First-principles data

Compound & System & Functional & Closest Hf···W contact, Hf of the molecule to W of the surface [Å] & Height of the precursor Hf atom above the topmost heavy atom of the undisturbed layer [Å] & sum of the Bader net atomic charges over the adsorbed molecule [e] \\
\hline
bare W(110) & HfCl4 adsorbed on a full inhibitor layer of thiophene (bound by thiophene → C4H4S*; 2.7 per nm²), less one molecule per cell,, 1.48 nm² cell & r2SCAN+rVV10 & 2.97 & 0.3 & -0.63 \\